DFT results

According to rev-vdW-DF2, P/Mo(110) adlayer system with atomic P (lateral cell area: 1.12 nm²) (remark: at best metastable in rev-vdW-DF2; a forced packing, past saturation) has an eΦ at an adsorbate coverage of 17.8 per nm² of 5.00 eV and a mean atoms-in-molecules (Bader) net charge per adsorbate at 17.8 per square nanometre of -0.23 e.
According to RPBE on rescaled r2SCAN geometries, a freestanding 1.19 nm thick membrane with (111) surface orientation, made of zirconium mononitride in Fm-3m (9 atomic planes thick, zirconium outermost on each side) (remark: this method missed its lab check on elements' work functions) has a Φ of 4.09 eV.
At the rev-vdW-DF2 level, an adlayer of dmbd on Ru(0001) (1.59 nm² cell, dmbd: 2,3-dimethylbutadiene) (remark: a forced packing, past saturation) shows an eΦ at an adsorbate coverage of 3.8 per nm² of 3.46 eV, a mean atoms-in-molecules (Bader) net charge per adsorbate at 3.8 per square nanometre of -0.56 e, an eΦ at an adsorbate coverage of 4.4 per nm² of 3.48 eV and a mean atoms-in-molecules (Bader) net charge per adsorbate at 4.4 per square nanometre of -0.54 e.
At the rev-vdW-DF2 level, an adlayer of atomic F on Al/Co-terminated CoAl(110) (0.91 nm² cell) (remark: lies above a mixture of thinner and denser layers in rev-vdW-DF2) shows an eΦ at an adsorbate coverage of 6.6 per nm² of 5.15 eV and a mean atoms-in-molecules (Bader) net charge per adsorbate at 6.6 per square nanometre of -0.89 e.
At the rev-vdW-DF2 level, CH adsorbed on W(110) (lateral cell area: 1.14 nm²) (remark: at best metastable in rev-vdW-DF2; lies above a mixture of thinner and denser layers in rev-vdW-DF2) shows an eΦ at an adsorbate coverage of 11.4 per nm² of 4.29 eV and a mean atoms-in-molecules (Bader) net charge per adsorbate at 11.4 per square nanometre of -0.88 e.
According to rev-vdW-DF2, an adlayer of CH3O on Al-terminated RuAl(100) (1.07 nm² cell) (remark: the surface itself rearranges; at best metastable in rev-vdW-DF2; a forced packing, past saturation; may be far too high, as forms that rebuild the surface were set aside) has an eΦ at an adsorbate coverage of 14.0 per nm² of 3.26 eV, a mean atoms-in-molecules (Bader) net charge per adsorbate at 14.0 per square nanometre of -0.86 e, an eΦ at an adsorbate coverage of 14.9 per nm² of 3.19 eV and a mean atoms-in-molecules (Bader) net charge per adsorbate at 14.9 per square nanometre of -0.86 e.
At the r2SCAN+rVV10 level, coherently strained Ru on Ta(110) (1 ML coverage) shows a surface work function of 4.35 eV, a d_min(first layer–Ta_sub) of 2.53 Å, an average Bader charge of the first-layer atoms of -0.57 e, an unsigned Hirshfeld spin moment per atom in the outermost layer of 0.70 μ_B and an E_d − E_F of the surface layer of -1.24 eV.
At the r2SCAN+rVV10 level, pseudomorphic Al on bare TiN(100) (1 monolayer) shows a surface work function of 3.85 eV, a d_min(first layer–N_sub) of 2.00 Å, an average Bader charge of the first-layer atoms of 0.40 e and an unsigned Hirshfeld spin moment per atom in the outermost layer of 0.00 μ_B.
According to rev-vdW-DF2, the SiCl(ads) layer on MoSi2(110) (tetragonal phase, Mo/Si-term.) (lateral cell area: 1.25 nm²) has an eΦ at an adsorbate coverage of 0.8 per nm² of 4.76 eV, a mean atoms-in-molecules (Bader) net charge per adsorbate at 0.8 per square nanometre of -0.37 e, an eΦ at an adsorbate coverage of 3.2 per nm² of 5.16 eV, a mean atoms-in-molecules (Bader) net charge per adsorbate at 3.2 per square nanometre of -0.18 e, an eΦ at an adsorbate coverage of 5.6 per nm² of 5.36 eV and a mean atoms-in-molecules (Bader) net charge per adsorbate at 5.6 per square nanometre of -0.12 e.
At the r2SCAN meta-GGA level, a free-standing 0.67 nm thick (112) film of TaAs in I41md (6 atomic layers, unlike faces with the top one Ta-terminated) (remark: this method missed its lab check on elements' work functions; magnetic here, unlike the bulk, perhaps spuriously) shows a work function Φ averaged over both faces of 4.35 eV.
At the rev-vdW-DF2 level, an adlayer of EtCp on Co/Si-terminated CoSi2(110) (lateral cell area: 1.62 nm²) shows an eΦ at an adsorbate coverage of 0.6 per nm² of 4.53 eV, a mean atoms-in-molecules (Bader) net charge per adsorbate at 0.6 per square nanometre of -0.57 e, an eΦ at an adsorbate coverage of 1.2 per nm² of 3.95 eV, a mean atoms-in-molecules (Bader) net charge per adsorbate at 1.2 per square nanometre of -1.15 e, an eΦ at an adsorbate coverage of 1.9 per nm² of 3.67 eV and a mean atoms-in-molecules (Bader) net charge per adsorbate at 1.9 per square nanometre of -1.22 e.
At the r2SCAN meta-GGA level, an isolated [100] nanowire with a diameter of 0.49 nm, made of tantalum phosphide in I41md (4 atoms per unit cell, composition Ta2P2) (remark: this method missed its lab check on elements' work functions; counted from a Fermi level inside its gap) shows a Φ of 4.11 eV.
According to r2SCAN meta-GGA, a freestanding 0.9 nm thick membrane with (010) surface orientation, made of titanium disilicide in Cmcm (6-atomic-layer slab, Si-terminated on both sides, unrelaxed spacing of 1.99 Å to the subsurface Ti layer) (remark: this method missed its lab check on elements' work functions) has a Φ of 5.24 eV.
According to r2SCAN+rVV10, coherently strained Co on V(100) (1 ML coverage) (remark: the slab's magnetism may be an artefact) has a surface work function of 4.35 eV, a nearest-neighbor distance from the first layer to substrate V of 2.43 Å, an average Bader charge of the first-layer atoms of -0.64 e, an unsigned Hirshfeld spin moment per atom in the outermost layer of 1.38 μ_B and an E_d − E_F of the surface layer of -1.48 eV.
At the r2SCAN meta-GGA level, a freestanding 1.71 nm thick membrane with (110) surface orientation, made of nickel disilicide in Fm-3m (9 ML thick) (remark: this method missed its lab check on elements' work functions) shows a Φ of 4.64 eV.
According to r2SCAN meta-GGA, a free-standing 0.92 nm thick (111) film of Al in Fm-3m (4 atomic layers) (remark: this method missed its lab check on elements' work functions) has a Φ of 4.10 eV.
According to PBEsol on rescaled r2SCAN geometries, a freestanding 1.11 nm thick membrane with (0001) surface orientation, made of molybdenum phosphide in P-6m2 (7 atomic layers, Mo-terminated on both sides, ordered H adlayer of 5.5 atoms/nm² on the top surface) (remark: this method missed its lab check on elements' work functions) has a work function Φ averaged over both faces of 4.22 eV.
At the rev-vdW-DF2 level, an adlayer of MoCp on Mo/N-terminated β-Mo2N(001) (1.62 nm² cell) shows an eΦ at an adsorbate coverage of 3.7 per nm² of 3.57 eV, a mean atoms-in-molecules (Bader) net charge per adsorbate at 3.7 per square nanometre of 0.06 e, an eΦ at an adsorbate coverage of 4.3 per nm² of 3.46 eV, a mean atoms-in-molecules (Bader) net charge per adsorbate at 4.3 per square nanometre of 0.02 e, an eΦ at an adsorbate coverage of 4.9 per nm² of 3.82 eV and a mean atoms-in-molecules (Bader) net charge per adsorbate at 4.9 per square nanometre of 0.06 e.
According to rev-vdW-DF2, a layer of adsorbed CN on N-terminated ε-TaN(10-11) (lateral cell area: 1.12 nm²) (remark: lies above a mixture of thinner and denser layers in rev-vdW-DF2) has an eΦ at an adsorbate coverage of 8.9 per nm² of 7.75 eV and a mean atoms-in-molecules (Bader) net charge per adsorbate at 8.9 per square nanometre of -0.46 e.
At the r2SCAN meta-GGA level, a freestanding 5.01 nm thick membrane with (100) surface orientation, made of copper in Fm-3m (28 ML thick) (remark: this method missed its lab check on elements' work functions) shows a Φ of 4.53 eV.
At the rev-vdW-DF2 level, an adsorbed C6H6 layer on the Si-terminated (210) surface of TiSi (lattice constants b < c < a) (lateral cell area: 0.97 nm²) shows an eΦ at an adsorbate coverage of 1.0 per nm² of 4.05 eV, a mean atoms-in-molecules (Bader) net charge per adsorbate at 1.0 per square nanometre of -0.04 e, an eΦ at an adsorbate coverage of 2.1 per nm² of 3.75 eV, a mean atoms-in-molecules (Bader) net charge per adsorbate at 2.1 per square nanometre of -0.06 e, an eΦ at an adsorbate coverage of 3.1 per nm² of 3.54 eV and a mean atoms-in-molecules (Bader) net charge per adsorbate at 3.1 per square nanometre of -0.05 e.
According to rev-vdW-DF2, AlCl adsorbed on Ir(111) (lateral cell area: 1.03 nm²) (remark: lies above a mixture of thinner and denser layers in rev-vdW-DF2) has an eΦ at an adsorbate coverage of 6.8 per nm² of 4.95 eV and a mean atoms-in-molecules (Bader) net charge per adsorbate at 6.8 per square nanometre of 1.26 e.
According to r2SCAN+rVV10, pseudomorphic Pt on Nb(110) (3 monolayers) has a surface work function of 5.67 eV, a d_min(first layer–Nb_sub) of 2.69 Å, an average Bader charge of the first-layer atoms of -0.52 e, an unsigned Hirshfeld spin moment per atom in the outermost layer of 0.26 μ_B and an E_d − E_F of the surface layer of -2.09 eV.
According to RPBE on rescaled PBEsol geometries, a freestanding 0.45 nm thick membrane with (111) surface orientation, made of platinum in Fm-3m (2 ML thick) (remark: this method missed its lab check on elements' work functions) has a Φ of 5.48 eV.